Simulation summary

| formula | space group | method | volume per atom [A^3/atom] |
|---|---|---|---|
| SnC (tin carbide) | P6_3mc, #186 | GGA-PBE | 16 |